Simulation summary

Formula; Case; Method; Remark; ε(+2/+1) − E_VBM, 4H-SiC [eV]
a Si vacancy near the interface of SiO2 on 4H-SiC(1-100); 1.9 Å into the 4H-SiC from interface 1, at a site bonded to 4 C; TASK; "one site in one model; the defect moves or rebonds away from this site; its rebonding leaves an atom further out short of a bond; the same calculation in HSE06 missed its lab check"; 0.80